First-principles data

According to DFT (r2SCAN), a Zn atom (bonded to 4 O; 3.50 Å from the defect) at an O vacancy holding one H (charge +1; as H on metal; the missing O was bonded to 1 In, 1 Ga and 1 Zn; nearest metals Zn at 1.9 Å, In at 2.1 Å, Ga at 2.7 Å, Zn at 3.4 Å and Zn at 3.4 Å) in a-InGaZnO₄ (low density, 5.53 g/cc) (remark: not checked against measurements; a learned potential made the glass; includes a lasting rearrangement of the glass; without the cell's charged background, about 0.2 eV higher per unit of positive charge; with the core hole its sign may differ) has an initial-state Zn 1s binding-energy shift (relative to its element's mean in the defect-free film) of 0.14 eV and an initial-state Zn 1s binding-energy shift (relative to the same atom without the defect) of 0.01 eV.